First-principles data

Formula; Space group; Method; Result
rhombohedral ordered Cs0.5K0.5GaH4; R-3; r2SCAN; "electrons per atom (filled shells, Ga 4p) 2.2; band centre from the valence band top (filled shells, Ga 4p) -0.51 eV; electrons per atom (filled shells, H 1s) 1.2; band centre from the valence band top (filled shells, H 1s) -1.25 eV"
triclinic (Br3)(AsF6); P-1; r2SCAN+rVV10; "electrons per atom (filled shells, As 4s) 0.6; band centre from the valence band top (filled shells, As 4s) -10.33 eV; electrons per atom (filled shells, As 4p) 0.9; band centre from the valence band top (filled shells, As 4p) -6.57 eV; electrons per atom (filled shells, Br 4p) 4.6; band centre from the valence band top (filled shells, Br 4p) -2.35 eV"
monoclinic Sr2MnUO6; P21/c; r2SCAN+U; "electrons per atom (filled shells, O 2p) 4.9; band centre from the valence band top (filled shells, O 2p) -3.25 eV"
monoclinic Sc4Ir2In5; P2/m; r2SCAN; "electrons per atom (filled shells, Sc 3d) 1.9; band centre from the Fermi level (filled shells, Sc 3d) -2.12 eV; electrons per atom (filled shells, Ir 5d) 8.0; band centre from the Fermi level (filled shells, Ir 5d) -2.83 eV; electrons per atom (filled shells, In 5s) 1.2; band centre from the Fermi level (filled shells, In 5s) -5.64 eV"
hexagonal LaPd3Bi3; P63/m; r2SCAN+rVV10; "electrons per atom (filled shells, La 5d) 2.0; band centre from the Fermi level (filled shells, La 5d) -2.47 eV; electrons per atom (filled shells, La 4f) 0.2; band centre from the Fermi level (filled shells, La 4f) -2.30 eV; electrons per atom (filled shells, Pd 4d) 9.3; band centre from the Fermi level (filled shells, Pd 4d) -3.06 eV"
NASICON-type CsHf2(PO4)3; -; r2SCAN; "electrons per atom (filled shells, Cs 5p) 6.0; band centre from the valence band top (filled shells, Cs 5p) -5.43 eV; electrons per atom (filled shells, Hf 5d) 1.7; band centre from the valence band top (filled shells, Hf 5d) -3.87 eV; electrons per atom (filled shells, P 3p) 1.0; band centre from the valence band top (filled shells, P 3p) -4.99 eV"
cubic TiCu4Sn; F-43m; r2SCAN; "electrons per atom (filled shells, Sn 5p) 3.4; band centre from the Fermi level (filled shells, Sn 5p) -3.92 eV"
V2SbO6; P42nm; r2SCAN+U; "electrons per atom (filled shells, V 3d) 3.0; band centre from the valence band top (filled shells, V 3d) -3.33 eV; electrons per atom (filled shells, Sb 5s) 0.7; band centre from the valence band top (filled shells, Sb 5s) -9.84 eV; electrons per atom (filled shells, Sb 5p) 1.0; band centre from the valence band top (filled shells, Sb 5p) -6.73 eV"
triclinic C6H22N4OS3Sn; P-1; r2SCAN+rVV10; "electrons per atom (filled shells, Sn 5p) 2.0; band centre from the valence band top (filled shells, Sn 5p) -4.81 eV; electrons per atom (filled shells, C 2p) 2.9; band centre from the valence band top (filled shells, C 2p) -5.58 eV; electrons per atom (filled shells, O 2p) 5.0; band centre from the valence band top (filled shells, O 2p) -3.80 eV"
YMgPdIn; F-43m; r2SCAN; "electrons per atom (filled shells, Y 4d) 2.3; band centre from the Fermi level (filled shells, Y 4d) -2.04 eV; electrons per atom (filled shells, Pd 4d) 9.4; band centre from the Fermi level (filled shells, Pd 4d) -2.77 eV; electrons per atom (filled shells, In 5s) 1.3; band centre from the Fermi level (filled shells, In 5s) -5.77 eV"
monoclinic C14H10Cl3NO4; C2; r2SCAN+rVV10; "electrons per atom (filled shells, N 2p) 3.9; band centre from the valence band top (filled shells, N 2p) -7.46 eV; electrons per atom (filled shells, Cl 3p) 5.0; band centre from the valence band top (filled shells, Cl 3p) -3.07 eV"
orthorhombic Ba2CaAg; Cmcm; r2SCAN; "electrons per atom (filled shells, Ba 5p) 6.0; band centre from the Fermi level (filled shells, Ba 5p) -14.57 eV; electrons per atom (filled shells, Ag 4d) 9.9; band centre from the Fermi level (filled shells, Ag 4d) -4.92 eV"